Calculated properties

Compound; System; Theory; Remark; Zero-point vibrational contribution to the energy of reaction to the separated products [eV]
bixbyite In2O3(111) with a bridging hydroxyl coverage of 3.4 OH/nm²; "reaction O-H* + O-InMe(dmp)* → (O)2In(dmp)* + CH4 (later ligand exchange; following O-H* + InMe2(dmp) → O-InMe(dmp)* + CH4; the grafted In is bonded to one O and one OH of the surface; dmp = 3-dimethylaminopropyl), surface supercell of 1.78 nm²"; r²SCAN+rVV10; may be largely strain; -0.09